DFT results

crystal	symmetry	case	theory	remark	ΔE$_{sub}$ [eV]
Ga$_{3}$AlAs$_{3}$Sb	Pm	germanium substitutional on aluminum, 1 in 4	r2SCAN	doubtful	1.61
cinnabar mercury telluride	-	antimony substitutional on tellurium, under +2.25% of biaxial strain in the (0001) plane, 1 in 12	r2SCAN	-	0.92